Calculated properties

[r2SCAN+rVV10] SiH2Cl2 on GaN(10-10) with every top Ga capped by one OH and every top N capped by one H, coverage 1.01 per nm², reacted: split into SiOH3Cl (with OH from the surface, unbound) and Cl (on Ga), 1 Si-Cl bond opened (remark: not checked against measurements; other products may be lower): adsorption energy with surface reaction, referenced to the gas-phase molecule (exothermic negative) = -1.50 eV
[rev-vdW-DF2//r2SCAN+rVV10] SiH2Cl2 adsorbed at the bare (001) facet of anatase-phase TiO2, coverage 0.78 per nm², reacted: split into SiH2Cl (on O and Ti) and Cl (on Ti), 1 Si-Cl bond opened (remark: not checked against measurements; the real surface's reconstruction is left out; the surface is metastable, as it has a lower form; other products may be lower): adsorption energy with surface reaction, referenced to the gas-phase molecule (exothermic negative) = -2.29 eV
[r2SCAN+rVV10] InMe3 adsorbed on Ge(111), with one H on each top Ge atom, coverage 0.80 per nm², reacted: split into InC2H6 (on Ge) and CH4 (with H from the surface, unbound), 1 In-C bond opened (remark: not checked against measurements; other products may be lower): adsorption energy with surface reaction, referenced to the gas-phase molecule (exothermic negative) = -1.64 eV
[r2SCAN+rVV10] SiMeCl3 adsorbed on bare monoclinic HfO2(-111), coverage 0.76 per nm², reacted: split into SiCH3Cl2 (on Hf and O) and Cl (on Hf), 1 Si-Cl bond opened (remark: not checked against measurements; other products may be lower): adsorption energy with surface reaction, referenced to the gas-phase molecule (exothermic negative) = -3.00 eV
[rev-vdW-DF2//r2SCAN+rVV10] Si2Cl6 adsorbed on fluorinated rutile SnO2(110), with 4.7 terminal F and 4.7 bridging F per nm², coverage 0.78 per nm², reacted: split into SiCl4 (unbound) and SiF2Cl2 (with F2 from the surface, unbound), 1 Si-Si and 1 Si-Cl bonds opened and 1 Si-Cl bond formed (remark: not checked against measurements; electrons probably enter the slab's conduction band, so it's sensitive to the cell and method; depends on the slab's thickness; other products may be lower): adsorption energy with surface reaction, referenced to the gas-phase molecule (exothermic negative) = -2.94 eV
[ωB97M-V//r2SCAN+rVV10] HBr on AlN(10-10) with every top Al capped by one OH and every top N capped by one H, coverage 1.08 per nm², reacted: split into Br (unbound) and H (on O), 1 Br-H bond opened (remark: not checked against measurements; the surface is metastable, as it has a lower form; other products may be lower): adsorption energy with surface reaction, referenced to the gas-phase molecule (exothermic negative) = -0.80 eV
[r2SCAN+rVV10] cobalt precursor CCTBA adsorbed on a clean titanium (0001) surface, coverage 0.84 per nm², reacted: 1 of its Co on 3 Ti, 1 of its O on 1 Ti, 5 of its C on 3 Ti, 4 of its O on 3 Ti, 1 of its Co on 2 Ti, rearranged, and in the adsorbate 1 Co-Co bond opened and 1 C-C and 1 Co-C bonds formed (remark: this method missed its lab check; the slab's magnetism is unchecked; the slab's magnetism is probably much exaggerated; other products may be lower): adsorption energy with surface reaction, referenced to the gas-phase molecule (exothermic negative) = -15.09 eV
[rev-vdW-DF2//r2SCAN+rVV10] WF6 adsorbed on a chlorinated α-Al2O3(0001) surface with 5.1 Cl per nm² in terminal sites and 5.1 OH per nm² in bridging sites, coverage 0.73 per nm², reacted: WF6Cl (with Cl from the surface, on Al) (remark: not checked against measurements; other products may be lower): adsorption energy with surface reaction, referenced to the gas-phase molecule (exothermic negative) = -0.28 eV
[rev-vdW-DF2] H2O2 adsorption complex on clean Pd(111), coverage 0.95 per nm², reacted: split into 2 × OH (on Pd), 1 O-O bond opened (remark: the same calculation in r2SCAN+rVV10 missed its lab check; other products may be lower): adsorption energy with surface reaction, referenced to the gas-phase molecule (exothermic negative) = -2.50 eV
[HSE06-D3//r2SCAN+rVV10] InMe3 adsorbed on GaAs(100)-(2×2), ending in As-S pairs, coverage 0.78 per nm², reacted: split into InC2H6 (on As and S) and CH3 (on As), 1 In-C bond opened (remark: not checked against measurements; other products may be lower): adsorption energy with surface reaction, referenced to the gas-phase molecule (exothermic negative) = -2.19 eV
[rev-vdW-DF2//r2SCAN+rVV10] O2 at the β-Si3N4(0001) surface, 6.0 Si–H bonds and 6.0 NH per nm², coverage 0.67 per nm², reacted: O2H (with H from the surface, on Si) (remark: not checked against measurements; other products may be lower): adsorption energy with surface reaction, referenced to the gas-phase molecule (exothermic negative) = -2.44 eV